Computed values

[r²SCAN] a-Ga-Zn-O (cation ratio Ga:Zn = 1:5), Zn atom (neighbours O at 1.94, 1.95 and 2.00 Å; nearest metal Zn at 2.51 Å; 2.19 Å from the defect) at an O vacancy holding one H (charge 0; as H on metal; the missing O was bonded to 5 Zn; nearest metals Zn at 2.0 Å, Zn at 2.2 Å, Zn at 2.2 Å, Zn at 2.4 Å and Zn at 2.5 Å) (remark: a learned potential made the glass; it may ionize in a larger cell; this form is never the stable one in HSE06): s-like net spin within the atom's PAW radius = 0.047 electrons, atomic p spin population (PAW sphere) = 0.039 electrons, nd↑ − nd↓ in the atom's PAW sphere = 0.017 electrons
[harmonic transition-state theory on rev-vdW-DF2] the reaction SiHI3* → SiHI2* + I* on Ni-terminated δ-Ni2Si(100) (axes b < a < c) precovered with 15.3 Si per nm², 1.05 nm² cell (remark: this method missed its lab check on clean surfaces' barriers): log10 of the forward rate constant in s⁻¹ at 200 °C = 8.5, log10 of the forward rate constant in s⁻¹ at 300 °C = 9.2, log10 of the forward rate constant in s⁻¹ at 400 °C = 9.7, log10 kb (s⁻¹ per site, unit coverages) at 300 °C = -0.9, log10 of the reactive uptake coefficient per gas-surface collision at T = 300 °C = -1.9
[one-shot HSE06 on r²SCAN+rVV10 orbitals and geometries] free-standing (111) slab of polar orthorhombic (Pca21) ZrO2 with 6 cation layers, polar axis c, with 1 × (OH⁻ added on the positive face and H⁺ added on the negative face), doped with 1 Ti for Zr per 46 Å² cell, dopants in the outermost cation layer at the polarization's negative face (remark: not checked against measurements; sensitive to the arrangement of H; the k-mesh can miss a band edge): IP of the P+ surface = 7.29 eV, ionization potential of the negatively polarized surface = 6.97 eV, electron affinity χ of the positively poled surface = 2.40 eV, depth of the conduction band minimum below the vacuum level of the negative polar face = 2.07 eV, calculated band-gap energy (counting any surface states) = 4.89 eV
[HSE] wurtzite AlN (P63mc), Li on Al's site next to Sc on Al's site, charge -1, spin 1/2, about Cs symmetry, nucleus: N with 2 Al at 1.85 Å, 1 Sc at 2.05 Å and 1 Li at 2.29 Å, with the most spin: PAW-sphere p spin population of the atom = 0.468 electrons